Calculated properties

interstitial C near the SiO2/4H-SiC interfaces on both polar faces (model 3), interface 1 of 4H-SiC(0001) (Si face) with SiO2, 1.5 Å into the 4H-SiC, 2 C + 1 Si neighbours bonded for q = +2, 1 C + 3 Si for q = -2 by HSE06 (remark: one site in one model) → net spin moment (charge state +2) 0.00 μB, length of the C atom's shortest bond, to C (charge state +2) 1.467 Å, intrinsic atomic orbital (IAO) charge of the C atom (charge state +2) -0.14 e